DFT results

Formula; Space group; Theory; E_form [eV per atom]
ZnNiYSi₂; I4̄m2; DFT-PBEsol; -0.72